Computed values

formula; symmetry; system; theory; vacuum work function [eV]; lab value
Rh2DyGe2(1 0 1) surface; I4/mmm; terminated by Rh over Ge; r²SCAN; 4.79; -
CrTi2S6; C2/m; (20-1) surface, ending in 3 S over CrTi2; r2SCAN+rVV10; 6.58; -
C40 vanadium disilicide(10-10) surface; P6222; terminated by 2 Si over Si; r²SCAN; 4.41; VSi2 (P6222): work function = 3.2 eV (298 K)
indium monofluoride(1 0 1) surface; P4/nmm; terminated by F over In; r2SCAN+rVV10; 3.85; -
NaCl-type thorium monoarsenide(1 1 1) surface; -; terminated by half a plane of Th over As; r2SCAN+rVV10; 2.90; -
Al20V2U(1 0 0) surface; Fd-3m; terminated by 2 Al over 4 Al (out of UAl4) and 2 Al; r²SCAN; 4.55; -
AlInRh4Sc2(1 0 0) surface; P4/mmm; terminated by ScRh2Al over ScRh2In; r²SCAN; 4.29; -
Ba8As5Se(1 0 1) surface; I-4; terminated by half a plane of As over Ba, As, 2 Ba, As, Ba, As, Ba and As; r2SCAN+rVV10; 3.45; -
ZnTi4N2(1 3 0) surface; Cmcm; terminated by Zn over 3 Ti; r²SCAN; 3.80; -
C15 Co2Sc(1 1 1) surface; -; terminated by Sc over 3 Co; r²SCAN; 2.50; -
Co2MgSi(0 0 1) surface; P4/mmm; terminated by Co over Si; r²SCAN; 4.07; -
OsCaBa2O6(1 0 0) surface; Fm-3m; terminated by O over 2 Ba; r²SCAN; 3.17; -